{"formula": "PtV5F24", "sg": "P-1", "xc": "r2SCAN+rVV10", "remark": "the magnetic order is undecided", "largest site-resolved magnetic moment [Bohr magnetons]": 0.74, "saturation magnetisation μ_0M_s [T]": 0.03, "magnetic energy difference ΔE = E_other − E_FM (lowest-energy other order) [meV per magnetic atom]": -5}
{"formula": "FeSb3", "sg": "Im-3", "xc": "DFT (r2SCAN)", "D_calc [g/cm³]": 7.18, "cohesive energy per atom [eV atom⁻¹]": 3.03, "N(E_F) [per eV per atom]": 0.16}